{"compound": "Ga2Mo4O9", "space_group": "P-3c1", "method": "r2SCAN+U", "shear modulus μ [GPa]": 71, "E [GPa]": 190}
{"compound": "Hf2Fe17", "space_group": "P63/mmc", "method": "r2SCAN", "shear modulus μ [GPa]": 73, "E [GPa]": 189}